First-principles data

In experiments on unstrained NiSi2 (C1, Fm-3m), the density is 4.859 g/cm³ (X-ray). In experiments on unstrained NiSi2 (cubic, Fm-3m), a = 5.406 Å. With PBE, we obtain for NiSi2 in Fm-3m (-1% biaxial strain in the (111) plane) a lattice constant a of 5.424 Å, a density of 4.783 g/cm³, a mean distance to the nearest neighbour of 2.344 Å, a shortest distance from Ni to its first shell of neighbours of 2.344 Å, a longest distance from Ni to its first shell of neighbours of 2.362 Å and a strain normal to the (111) plane of 0.911 %.
With PBEsol, we obtain for HfN₄Zr₃ in P3̄m1, trigonal (at p = 8 GPa) a lattice constant a of 3.123 Å, a lattice constant c of 21.52 Å, a density of 9.284 g/cm³, a mean distance to the nearest neighbour of 2.244 Å, a shortest distance from Hf to its first shell of neighbours of 2.232 Å and a longest distance from Hf to its first shell of neighbours of 2.233 Å.
Calculations on Na5InGe2 in P21/m (-0.8% uniaxial strain along [100]) with PBEsol yield a lattice constant a of 5.712 Å, a lattice constant b of 9.309 Å, a lattice constant c of 8.309 Å, a density of 2.837 g/cm³, a mean distance to the nearest neighbour of 2.866 Å and a shortest distance from In to its first shell of neighbours of 2.522 Å.
With PBE, we obtain for YV4Tl8 in I4/mmm a lattice constant a of 10.14 Å and a lattice constant c of 5.797 Å.
Experiment gives AlCNb2 (P63/mmc) a = 3.1, c = 13.8 Å (MAX phase) and a density of 6.34 g/cm³ (polycrystal). Calculations on AlCNb₂ MAX phase with PBE yield a lattice constant a of 3.116 Å, a lattice constant c of 13.93 Å, a density of 6.371 g/cm³, a mean distance to the nearest neighbour of 2.358 Å, a shortest distance from Al to its first shell of neighbours of 2.876 Å and a longest distance from Al to its first shell of neighbours of 3.116 Å.
Calculations on Cl₄CrFe in Cm, monoclinic with rev-vdW-DF2 yield a lattice constant a of 6.296 Å, a lattice constant b of 3.458 Å, a lattice constant c of 11.60 Å, a density of 3.285 g/cm³, a mean distance to the nearest neighbour of 2.417 Å and a β of the conventional cell of 92.94 °.
Calculations on CuAu-type As₂GaIn (at p = 6 GPa) with PBEsol yield a lattice constant a of 4.035 Å, a lattice constant c of 5.749 Å, a density of 5.932 g/cm³, a mean distance to the nearest neighbour of 2.444 Å, a shortest distance from As to its first shell of neighbours of 2.410 Å and a longest distance from As to its first shell of neighbours of 2.548 Å.
Calculations on Sr2Cl2BrI in R3m (+2.4% biaxial strain in the (0001) plane) with PBE yield a lattice constant a of 4.942 Å, a lattice constant c of 30.50 Å, a density of 3.497 g/cm³, a mean distance to the nearest neighbour of 3.088 Å, a shortest distance from Cl to its first shell of neighbours of 2.978 Å and a longest distance from Cl to its first shell of neighbours of 2.981 Å.
With r2SCAN, we obtain for Ge₃N₈Si₃ in Pm, monoclinic a lattice constant a of 7.810 Å, a lattice constant b of 2.993 Å, a lattice constant c of 7.839 Å, a density of 4.328 g/cm³, a mean distance to the nearest neighbour of 1.765 Å and a β of the conventional cell of 119.9 °.
Calculations on CdZn3O4 in Pm (-1% uniaxial strain along [010]) with PBEsol yield a lattice constant a of 5.385 Å, a lattice constant b of 3.267 Å, a lattice constant c of 5.827 Å, a density of 6.035 g/cm³, a mean distance to the nearest neighbour of 1.989 Å and a shortest distance from Cd to its first shell of neighbours of 2.157 Å.
With PBEsol, we obtain for Cu2InGaSe4 in I-4 a lattice constant a of 5.667 Å, a lattice constant c of 11.37 Å, a density of 5.709 g/cm³ and a mean distance to the nearest neighbour of 2.423 Å.
With PBE, we obtain for Li2TaAsO6 in R3 a lattice constant a of 5.058 Å, a lattice constant c of 13.30 Å, a density of 6.183 g/cm³ and a mean distance to the nearest neighbour of 1.896 Å.
In the lab, unstrained BaO3Si (orthorhombic, P212121) shows a density of 4.399 g/cm³ (298 K). With PBEsol, we obtain for BaO₃Si in Amm2, orthorhombic (biaxially strained by -2% in the (001) plane) a lattice constant a of 3.128 Å, a lattice constant b of 6.207 Å, a lattice constant c of 6.598 Å, a density of 5.533 g/cm³, a mean distance to the nearest neighbour of 1.851 Å and a shortest distance from O to its first shell of neighbours of 1.617 Å.
With PBE, we obtain for Co₄MnNi₃ in P4̄m2, tetragonal (-1% [001] uniaxial strain) a lattice constant a of 3.569 Å, a lattice constant c of 6.979 Å, a density of 8.721 g/cm³, a mean distance to the nearest neighbour of 2.477 Å, a shortest distance from Mn to its first shell of neighbours of 2.523 Å and a longest distance from Mn to its first shell of neighbours of 2.533 Å.
With PBEsol, we obtain for Zr4HfO10 in R-3m a lattice constant a of 3.578 Å, a lattice constant c of 43.82 Å, a density of 7.212 g/cm³, a mean distance to the nearest neighbour of 2.188 Å, a shortest distance from Hf to its first shell of neighbours of 2.178 Å and a longest distance from Hf to its first shell of neighbours of 2.187 Å.
With rev-vdW-DF2, we obtain for Al₃Ga₃N₄Sb₂ in P3m1, trigonal (at p = 2 GPa) a lattice constant a of 3.123 Å, a lattice constant c of 21.67 Å, a density of 5.351 g/cm³, a mean distance to the nearest neighbour of 2.146 Å, a shortest distance from Sb to its first shell of neighbours of 2.747 Å and a longest distance from Sb to its first shell of neighbours of 3.320 Å.